DFT (LDA) predicts that Nb2CAs MAX phase (P63/mmc) has a DOS within ~0.2 eV of E_F of 0.356 states/eV per atom.
MS2 gives rhombohedral Zr3HfC3N (R3m) (+1.6% biaxial strain in the (0001) plane) a DOS within ~0.2 eV of E_F of 0.150 states/eV per atom.
WC gives cubic TaP (Fm-3m) a DOS within ~0.2 eV of E_F of 0.684 states/eV per atom, a ⟨v_F⟩ of 7.179 10⁵ m/s and a total energy with respect to the WC structure type of 527.5 meV per atom.
revPBE predicts that cubic TiC (Fm-3m) (on the lattice of HfC) has a DOS within ~0.2 eV of E_F of 0.171 states/eV per atom and a ⟨v_F⟩ of 5.439 10⁵ m/s.